{"compound": "cementite-type Pd₃P", "system": "+1.6% uniaxial strain along [010], other dimensions held", "method": "PBEsol", "theoretical band-gap energy [eV]": 0.00, "experimental value": "unstrained Pd3P (Fe3C type, oP16, Pnma): band gap = 0 eV (a metal, no gap)"}
{"compound": "cubic perovskite BTO", "system": "-2% uniaxial strain along [001]", "method": "PBEsol+U", "theoretical band-gap energy [eV]": 2.17, "experimental value": "unstrained BaTiO3 (Pm-3m): band gap = 3.41 eV (thermal gap from high-temperature equilibrium conductivity (above 600 C), conductivity minimum vs PO2)"}